Within r2SCAN-D4//ωB97X-D3(BJ), the vapor-phase conversion of ZrF4 to Zr((CH3)3CNH)F3 by protonolysis with (CH3)3CNH2 (byproduct HF) (remark: the same calculation in ωB97M-V missed its lab check on transition metals' reaction enthalpies) is found to have an enthalpy of reaction at 298 K of 101.8 kJ mol⁻¹.
Within PW6B95-D3(BJ)//ωB97X-D3(BJ), the gas-phase protolysis Al(C2H5)3 + HBr → Al(C2H5)2Br + C2H6 is found to have an enthalpy of reaction at 298 K of -188.4 kJ mol⁻¹.
the gas-phase abstraction Ru(Me-amd)2(CO)2 + CH3 → Ru(CH3NC(CH3)NCH2)(Me-amd)(CO)2 + CH4 (Me-amd: N,N'-dimethylacetamidinate) was studied in r2SCAN-D4//ωB97X-D3(BJ) (remark: the same calculation in ωB97M-V missed its lab check on transition metals' reaction enthalpies), where its enthalpy of reaction at 298 K equals -86.6 kJ mol⁻¹.
the gas-phase protolysis Ta(N(CH3)2)5 + HI → Ta(N(CH3)2)4I + HN(CH3)2 was studied in PBE0-D3(BJ)//ωB97X-D3(BJ) (remark: the same calculation in ωB97M-V missed its lab check on transition metals' reaction enthalpies), where its enthalpy of reaction at 298 K equals -103.3 kJ mol⁻¹.
Within PW6B95-D3(BJ)//ωB97X-D3(BJ), the gas-phase ligand exchange Ir(CH2CHCHCH2)Cp + Al(CH3)3 → Ir(CH2CHCHCH2)(CH3) + Al(CH3)2Cp (remark: not checked against measurements) is found to have an enthalpy of reaction at 298 K of 172.2 kJ mol⁻¹.
the vapor-phase conversion of RuCl4 to Ru(N(CH3)2)Cl3 by protonolysis with HN(CH3)2 (byproduct HCl) was studied in PBE0-D3(BJ)//ωB97X-D3(BJ) (remark: the same calculation in ωB97M-V missed its lab check on transition metals' reaction enthalpies; a ground state's spin is unsure), where its enthalpy of reaction at 298 K equals -42.4 kJ mol⁻¹.
the gas-phase oxidative addition Ru(Me-amd)2(CO) + CH3OH → RuH(Me-amd)2(CH3O)(CO) (Me-amd: N,N'-dimethylacetamidinate) was studied in r2SCAN-D4//ωB97X-D3(BJ) (remark: the same calculation in ωB97M-V missed its lab check on transition metals' reaction enthalpies; the path may end in a higher isomer of the product), where its enthalpy of reaction at 298 K equals -4.9 kJ mol⁻¹.
Within ωB97M-V//ωB97X-D3(BJ), the gas-phase oxidative addition Ir(Me-amd)(CO) + Si2H6 → Ir(Me-amd)(SiH3)2(CO) (Me-amd: N,N'-dimethylacetamidinate) (remark: this method missed its lab check on transition metals' reaction enthalpies) is found to have an enthalpy of reaction at 298 K of -288.4 kJ mol⁻¹, a reaction Gibbs energy ΔrG at 100 °C and 1 bar of -220.4 kJ mol⁻¹, a reaction Gibbs energy ΔrG at 200 °C and 1 bar of -201.9 kJ mol⁻¹, a reaction Gibbs energy ΔrG at 300 °C and 1 bar of -183.6 kJ mol⁻¹ and a reaction Gibbs energy ΔrG at 400 °C and 1 bar of -165.4 kJ mol⁻¹.
the MoO2Cl + GeH3Cl abstraction channel of the gas-phase MoO2Cl2 + GeH3 reaction was studied in ωB97M-V//ωB97X-D3(BJ) (remark: this method missed its lab check on transition metals' reaction enthalpies), where its enthalpy of reaction at 298 K equals -8.3 kJ mol⁻¹, its reaction Gibbs energy ΔrG at 100 °C and 1 bar equals -14.9 kJ mol⁻¹, its reaction Gibbs energy ΔrG at 200 °C and 1 bar equals -16.5 kJ mol⁻¹, its reaction Gibbs energy ΔrG at 300 °C and 1 bar equals -18.0 kJ mol⁻¹ and its reaction Gibbs energy ΔrG at 400 °C and 1 bar equals -19.4 kJ mol⁻¹.
Within PBE0-D3(BJ)//ωB97X-D3(BJ), the ligand exchange Rh(acac)(COD) + BCl3 → Rh(COD)Cl + BCl2OC(CH3)(CHC(CH3)(O)) in the gas phase (acac: acetylacetonate, cod: 1,5-cyclooctadiene) (remark: not checked against measurements) is found to have an enthalpy of reaction at 298 K of -50.4 kJ mol⁻¹.
Within PW6B95-D3(BJ)//ωB97X-D3(BJ), the gas-phase reaction WH(O)2Cl + H2 → WH2(O)2 + HCl (remark: the same calculation in ωB97M-V missed its lab check on transition metals' reaction enthalpies) is found to have an enthalpy of reaction at 298 K of 144.7 kJ mol⁻¹.
Within PW6B95-D3(BJ)//ωB97X-D3(BJ), the gas-phase reaction In(CH3)3 + CH3SH → In(CH3S)(CH3)2 + CH4 is found to have an enthalpy of reaction at 298 K of -120.3 kJ mol⁻¹.
Within PBE0-D3(BJ)//ωB97X-D3(BJ), the gas-phase conversion of NiCl2 to Ni(SiCl3)Cl via silylation by Si2Cl6 with release of SiCl4 (remark: not checked against measurements; an atom bridges the metal and another atom in the product) is found to have an enthalpy of reaction at 298 K of 20.2 kJ mol⁻¹.
Within PBE0-D3(BJ)//ωB97X-D3(BJ), the gas-phase reaction TiCl4 + CH3CH2OH → Ti(CH3CH2O)Cl3 + HCl (remark: the same calculation in ωB97M-V missed its lab check on transition metals' reaction enthalpies) is found to have an enthalpy of reaction at 298 K of -20.2 kJ mol⁻¹.
Within r2SCAN-D4//ωB97X-D3(BJ), the gas-phase abstraction SiCl4 + GeH3 → SiCl3 + GeH3Cl is found to have an enthalpy of reaction at 298 K of 42.2 kJ mol⁻¹.
Within PBE0-D3(BJ)//ωB97X-D3(BJ), the gas-phase ligand-exchange reaction WH(CH3)5 + AlH3 → WH2(CH3)4 + AlH2(CH3) (remark: not checked against measurements) is found to have an enthalpy of reaction at 298 K of -55.6 kJ mol⁻¹.